At the r²SCAN, of the electrons alone, at long wavelengths level, beta-GaO(OH) (Pmn21) shows a refractive index of 1.909 and a birefringence of 0.014. Experiment gives GaO(OH) (orthorhombic, Pnma) a refractive index of 1.84.